{"formula": "BaCa(100) surface", "sg": "P4/nmm", "case": "t_film = 7.0 Å", "xc": "HSE12s", "remark": "doubtful: it includes the strain energy of another functional's geometry", "surface energy [J/m2]": 0.38}
{"formula": "InAsS3", "case": "Si substituting for As in a sheet, 1 in 4", "xc": "DFT (r2SCAN)", "remark": "doubtful", "work function [eV]": 5.16}